Computed values

When orthorhombic Mn$_{6}$B$_{2}$Si (space group Immm) is calculated with r²SCAN, the calculated electronic band gap is 0.00 eV.
When rhombohedral Mn$_{6}$NO (space group R$\bar{3}$) is calculated with r²SCAN (remark: not the ground state; doubtful), the electronic density of states near the Fermi level (within about 0.2 eV) is 1.421 states/eV per atom.
When tetragonal TiPd$_{2}$ (space group I4/mmm) (pressurized to 15 GPa) is calculated with AM05, the electronic density of states near the Fermi level (within about 0.2 eV) is 0.634 states/eV per atom and the mean Fermi speed is 3.549 10⁵ m/s.
When Ga3AlPAs3 (space group P3m1) is calculated with GGA-PBEsol, the C$_{33}$ is 160.4 GPa, the C$_{44}$ is 34.83 GPa, the Poisson's ratio ν$_{H}$ in the Hill approximation is 0.253, the empirical Vickers hardness estimate is 6.529 GPa, the polycrystalline P-wave velocity is 5.321 km s⁻¹ and the polycrystalline transverse sound velocity is 3.058 km s⁻¹.
When hexagonal Hf$_{2}$Cr$_{2}$AlC$_{3}$ (space group P6$_{3}$/mmc) is calculated with MACE-MPA-0 (machine-learned potential), the compression modulus is 181 GPa.
We ran GGA-PBEsol on monoclinic CoFe$_{3}$N$_{4}$ (space group Pc) and found that its volume per atom is 9.1 Å^3/atom.
We ran PBEsol+D3(BJ) on Cd2GaBiO6 (space group R3) and found that its E$_{form}$ is -1.26 eV/atom.
When orthorhombic Nb$_{3}$GaN (space group Cmcm) is calculated with r²SCAN, the electronic density of states near the Fermi level (within about 0.2 eV) is 0.466 states/eV per atom.
When monoclinic C$_{8}$H$_{8}$BrNO$_{2}$ (space group P2$_{1}$) (shear strain of +6.75% between the [100] and [010] directions) is calculated with rVV10 (remark: doubtful: the cell isn't fully relaxed), the calculated minimum vertical band gap is 2.470 eV.
We ran r²SCAN on cubic WRhCoCu (space group F$\bar{4}$3m) (at the lattice parameters of NbRhCoCu) and found that its nearest-neighbor distance averaged over all atoms is 2.584 Å and its average distance from the W site to its 8 nearest neighbors is 2.584 Å.
We ran HSE06 on tetragonal KNbO$_{3}$ (remark: doubtful: the cells may differ in a second way, such as a distortion that only some of them made, so their differences needn't come from the stated change) and found that its CBM effective mass is 0.43 m_0.
When tetragonal Na$_{2}$La$_{2}$BiCl$_{5}$ (space group I4/mmm) is calculated with r2SCAN-L (remark: doubtful: the gap is so narrow that the bands may be inverted), the directionally averaged hole effective mass (harmonic mean) is 0.223 m_0.